Q: What does GGA-PBEsol give for a neutral H interstitial in hcp Mg (space group P63/mmc) (36-atom cell)?
A: The near-Fermi-level density of states (DOS, window half-width ≈ 0.4 eV) is 0.385 states/eV per atom.

Task: estimate the r²SCAN result for the InGa3N2As2(11-20) surface (space group R3m, #160) (3.6 Å slab).
Answer: surface formation energy 0.1 J/m2